DFT results

Task: estimate the r2SCAN+rVV10 result for CF4 on the Si(100)-(2×1):H surface, one H on every dimer atom (adsorbed as the whole molecule, 0.85 per square nanometre).
Answer: closest-contact distance between adsorbate F and surface Si atoms not bonded to each other 3.54 Å and largest change in d(C–F) from the free to the adsorbed molecule 0.004 Å